DFT results

| Formula | Space group | System | Method | Substitution energy E_sub [eV] |
|---|---|---|---|---|
| Pd2Sn3Y3 | No. 157 | Cd incorporated on the Pd sublattice, substituted fraction x = 1/6 | PET-OMat-S (machine-learned potential) | 1.63 |
| TiTaIr2 | P4/mmm | Nb substituting for Ta, 1 in 8 | DFT-r2SCAN | 0.01 |